* ordered La2GeBr1.5Cl0.5 (Cm): r2SCAN+D3(BJ) average nearest-neighbor distance at the 6-coordinate La site 3.062 Å